First-principles data

| compound | symmetry | theory | result |
|---|---|---|---|
| FLiBe (Li₂BeF₄) | I4̄2m, tetragonal | rev-vdW-DF2 | net spin moment 0.00 μ_B/atom |
| 2H-NbLiS₂ | - | G0W0 with spin-orbit coupling | calculated energy gap 1.15 eV |
| La2GeBr2 | P-3m1 | r2SCAN+D4 | formation energy per atom -1.75 eV atom⁻¹ |
| Al₃Au₂IrHf₃ | P6̄2m, hexagonal | r2SCAN meta-GGA | volume 17.7 A^3/atom |
| ruthenium monoboride (RuB) | Cmcm, orthorhombic | r2SCAN meta-GGA | volume 9.6 A^3/atom |
| sodium gallium hydride (NaGaH₄) | Cmcm, orthorhombic | r2SCAN meta-GGA | position of the strongest Raman peak between 1500 and 3000 cm⁻¹ 1909 cm^-1; scattering efficiency S of the strongest band at Raman shifts from 1500 to 3000 cm⁻¹ 433.1 10⁻⁹ per cm and steradian; Raman efficiency summed over all non-longitudinal modes between 1500 and 3000 cm⁻¹ 998.5 10⁻⁹ per cm and steradian; integrated intensity of the strongest Raman peak between 1500 and 3000 cm⁻¹ relative to the whole spectrum 35 % |
| TcZrAs | P6̄2m, hexagonal | r2SCAN meta-GGA | formation energy per atom -0.89 eV atom⁻¹ |
| BaPb2F6 | I4/mmm | r2SCAN meta-GGA | ion-clamped dielectric constant 2.86 |